DFT results

## Ag2TaNbO6 [R-3]
GGA-PBEsol results
calculated smallest direct gap: 1.477 eV

## N3NbTi2 [P-3m1, trigonal], uniaxially strained by +1.5% along [0001], zero transverse strain
GGA-PBE results
mean distance to the nearest neighbour: 2.147 Å
shortest distance from Ti to its first shell of neighbours: 2.129 Å
longest distance from Ti to its first shell of neighbours: 2.147 Å

## NTi
GGA-PBE results
density of states within about 0.2 eV of the Fermi level: 0.409 states/eV per atom
mean Fermi velocity: 7.222 10⁵ m/s
shear modulus (Hill average): 186.3 GPa
Young's modulus (Hill average): 456.2 GPa
elastic constant C11: 573.6 GPa
elastic constant C12: 127.3 GPa
experiment: shear modulus 176.2 GPa, Young's modulus 345 GPa, C11 631 GPa (cubic), C12 165 GPa (cubic)

## GaP, using the InP cell parameters
HSE results
calculated smallest direct gap: 0.547 eV
experiment: unstrained GaP (zincblende, F-43m): smallest direct gap 2.78 eV (300 K, at zone centre)